| Formula | Space group | Method | Remark | YInSc2Te2–LaInSc2Te2 mixing energy (P4mm endmembers as reference) [meV atom⁻¹] |
|---|---|---|---|---|
| LaYIn2Sc4Te4 | I4mm, #107 | vdW-DF2 | doubtful: the cell and its end members may not have kept one structure | 1.429 |